Computed values

ZrPd in P4/nmm, at the lattice parameters of NbPd / rev-vdW-DF2 / theoretical energy band gap 0.00 eV
Mn2AlPt in P4/mmm / LDA (remark: not the ground state) / theoretical energy band gap 0.00 eV